r2SCAN+rVV10 predicts that SnN$_2$F$_2$ (No. 8) has a nearest neighbours (N–N) of 1.09 Å and a nearest neighbours (Sn–F) of 2.03 Å.

r²SCAN predicts that MnPtCu$_2$ (No. 139) has a nearest neighbours (Cu–Cu) of 2.64 Å and a nearest neighbours (Mn–Pt) of 2.64 Å.

r²SCAN gives LiCeCuS$_3$ (No. 11) a nearest neighbours (Cu–S) of 2.27 Å, a nearest neighbours (Li–S) of 2.50 Å and a nearest neighbours (Ce–S) of 2.70 Å.

r2SCAN+rVV10 gives Bi<sub>3</sub>AlK<sub>6</sub> (P2<sub>1</sub>/m) a nearest neighbours (Al–Bi) of 2.66 Å, a nearest neighbours (K–K) of 3.49 Å, a nearest neighbours (K–Bi) of 3.53 Å and a nearest neighbours (K–Al) of 3.66 Å.

r2SCAN+U gives CaTi$_3$O(PO$_4$)$_3$ (No. 11) a nearest neighbours (P–O) of 1.51 Å, a nearest neighbours (Ti–O) of 1.88 Å and a nearest neighbours (Ca–O) of 2.38 Å.

r²SCAN predicts that Rh$_3$PtB$_2$ (No. 6) has a nearest neighbours (Rh–B) of 2.08 Å and a nearest neighbours (Pt–B) of 2.15 Å.

r2SCAN+rVV10 gives K$_2$Pd$_3$Se$_4$ (No. 70) a nearest neighbours (Pd–Se) of 2.46 Å and a nearest neighbours (K–Se) of 3.42 Å.

r²SCAN predicts that Pd$_3$AgZn (No. 12) has a nearest neighbours (Pd–Zn) of 2.58 Å and a nearest neighbours (Ag–Ag) of 2.76 Å.